## Be2Sn2P3Bi (space group #5)
PET-OMAD-S (machine-learned potential) results
bulk modulus B: 66 GPa